Simulation summary

r2SCAN+rVV10 gives antipolar orthorhombic (Pbca) Hf0.5Zr0.5O2 with Y on 12.5% of the cation sites and W on 6.25% of the cation sites (stress-free, one quasi-random Hf13Zr13Y4W2O64 cell) an ECN(Y) of 6.8, a mean Y bond length of 2.266 Å, an ECN(Hf) of 6.7, a mean Hf bond length of 2.135 Å, an ECN(Zr) of 6.7 and a mean Zr bond length of 2.145 Å.